rhombohedral MgSb2Se4 (R-3m); r²SCAN+rVV10; bulk modulus: 39 GPa
pyrophyllite dehydroxylate (Al2Si4O11); Boltzmann equation in r²SCAN+rVV10; share of the lattice thermal conductivity that is tunnelling between modes at 300 K by the Boltzmann equation in r2SCAN: 7.58 %; ratio of the best direction's lattice thermal conductivity to the worst's at 300 K by the Boltzmann equation in r2SCAN: 7.75; lattice thermal conductivity in its worst direction at 300 K by the Boltzmann equation in r2SCAN: 1.56 W/(m K); mean width of the phonons, as a share of their frequency, at 300 K by the Boltzmann equation in r2SCAN: 2.48 %; mean lattice thermal conductivity in r2SCAN with dispersion forces at 300 K: 7.72 W/(m K)
orthorhombic Cu3TaTe2S2 (Cmm2); HSEsol; static dielectric constant: 6.9
orthorhombic CaRhIn4 (Pmma); r2SCAN; resistivity at 300 K of a square wire 8 nm wide in r2SCAN, with any correction for spin-orbit coupling: 31.4 μΩ cm; Drude lifetime of the electrons at 300 K in r2SCAN, with any correction for spin-orbit coupling: 20.0 fs; phonon-limited resistivity at 77 K by Ziman's formula in r2SCAN, with any correction for spin-orbit coupling: 3.60 μΩ cm; plasma energy in r2SCAN, with any correction for spin-orbit coupling: 3.67 eV; rise of the phonon-limited resistivity with temperature at 300 K in r2SCAN, with any correction for spin-orbit coupling: 0.347 % per K; ratio of the highest to the lowest resistivity by direction: 2.22
cubic Ho4Ir7Ge6 (Im-3m); phonons alone in r²SCAN, at 300 K; mean free path of electrons at 300 K in r2SCAN: 7.9 nm
rhombohedral CdGa4Sb4Se (R3m); r²SCAN with independent particles and HSE06's gap; spread of the onset of absorption between polarisations: 0.22 eV; electronic permittivity by independent particles: 11.62; limiting solar efficiency of a film 500 nm thick: 26.3 %; absorption coefficient at 589 nm: 8.74 per μm
Heusler ScAu2Al; PBEsol; formation energy: -0.74 eV per atom
orthorhombic InTa2Se4 (Imm2); r²SCAN+rVV10; volume: 24.4 Å³ per atom
rhombohedral NaBiSe2 (R-3m); HSE06; theoretical least direct gap: 1.83 eV
orthorhombic TaTe5 (Cmcm); rev-vdW-DF2; formation energy: -0.14 eV per atom
cubic Mg2Ir6B (Fm-3m); r2SCAN; width of the hyperbolic range of photon energy: 0.00 eV; chroma C*: 11; lightness L*: 84; redness a*: -4; yellowness b*: 10; least plasma energy over polarisations: 4.61 eV
monoclinic AgGaTeS (Cc); AMSET without the carriers' screening of phonons (r²SCAN's bands fitted to HSE06's, with spin-orbit coupling); share of polar phonons in the pure crystal's scattering of electrons at 300 K: 92 %; ratio of the best axis's peak power factor with electrons at 300 K by AMSET to the worst axis's at that doping: 1.1; peak power factor with electrons at 300 K by AMSET along the best axis: 4.3 μW/(cm K²); conductivity with 10¹⁹ electrons per cm³ at 300 K by AMSET: 381 S/cm; mobility with 10¹⁹ electrons per cm³ at 300 K by AMSET: 238 cm²/(V s)
Ba3Ru2O9 (R-3m); r2SCAN; bulk modulus: 105 GPa
ScFe10Si2 (C2/m); r2SCAN; largest atomic moment: 2.75 μB; magnetisation: 1.69 T; size of the spin polarisation at Fermi level: 22 %; lead of parallel spins over the best other order: 153 meV per magnetic atom
tetragonal zinc tantalate (ZnTa2O6) (P42/mnm); BSE on r²SCAN; linear dichroism of the O K edge: 0.53 Mb; depth of the O K edge's first peak under the conduction band by the Bethe-Salpeter equation: 0.6 eV
orthorhombic carbon diselenide (CSe2) (Cmce); optB86b-vdW; density: 3.36 g/cm³; energy above competing phases: 743 meV/atom
orthorhombic La5Pd2Al3 (Cmcm); r2SCAN; resistivity at 300 K: 252.3 μΩ cm
zeta-dimanganese nitride; r2SCAN; net magnetic moment: 0.00 μB per atom
tetragonal V3Mo5 (P4/mmm); r2SCAN; volume: 14.6 Å³ per atom
rhombohedral bismuth(III) sulfide (Bi2S3) (R-3m); HSE06+D3; theoretical least direct gap: 1.11 eV; density: 6.90 g/cm³; energy above competing phases: 49 meV/atom [lab value: Bi2S3 (Pnma): smallest direct gap = 1.7 eV (electrodeposited film); Bi2S3 (bismuthinite, Pnma): density = 6.78 g/cm³ (natural mineral)]
rhombohedral BaSn3O4 (R3m); r2SCAN; net magnetic moment: 0.00 μB per atom
monoclinic Na2CuF4 (P21/c); r²SCAN+U (remark: the magnetic order is undecided); net magnetic moment: 0.14 μB per atom
trigonal In4Sb2S9 (P-3c1), temperature: 300, bands: hse06, doping: 19; r²SCAN's bands fitted to HSE06's (with spin-orbit coupling); band gap of the bands used, in HSE06 with spin-orbit coupling, negative for an overlap: 1.42 eV
wurtzite magnesium telluride (P63mc); DD-r²SCANH with spin-orbit coupling; excess of the least direct gap over the band gap by DD-r2SCANH: 0.00 eV
BaYCuTe3 (Cmcm); HSE06; lattice thermal conductivity in its best direction at 300 K by the Boltzmann equation in HSE06: 2.09 W/(m K)
cubic Ti3GeO8 (P-43m); HSE06; theoretical band gap: 3.89 eV
tetragonal LiNi4O5 (I4/m); r²SCAN+U; net magnetic moment: 0.00 μB per atom
Ge2AsTe6 (C2/c), (30-1) surface; r²SCAN+rVV10; surface energy: 0.34 J/m²
rhombohedral Ni6Rh7 (R-3m); r²SCAN+DMFT at 600 K with a fixed double counting (remark: with mostly assumed scattering); paramagnet's electronic thermal conductivity at 600 K by DMFT: 39.8 W/(m K)
trigonal Ba6CuAg (P-31c); r2SCAN; plasma energy in r2SCAN: 1.63 eV; resistivity at 300 K of a square wire 8 nm wide in r2SCAN: 145.5 μΩ cm; phonon-limited resistivity at 77 K by Ziman's formula in r2SCAN: 40.04 μΩ cm; Drude lifetime of the electrons at 300 K: 11.1 fs; rise of the phonon-limited resistivity with temperature at 300 K in r2SCAN: 0.336 % per K; ratio of the highest to the lowest resistivity by direction in r2SCAN: 1.90
cubic Ca8N5 (F-43m); G₀W₀@r²SCAN; lifetime of electrons at 2 eV by G0W0: 24.1 fs; inelastic mean free path of electrons at 2 eV by G0W0: 3.2 nm; inelastic mean free path of electrons at 5 eV by G0W0: 0.8 nm; lifetime of holes at 2 eV by G0W0: 4.4 fs; inelastic mean free path of holes at 2 eV by G0W0: 0.51 nm
G-type lanthanum disilicate; r2SCAN; bulk modulus: 88 GPa